Q: What does LDA give for CaPbTe2 (R-3m)?
A: The volume per atom is 31 Å³ per atom.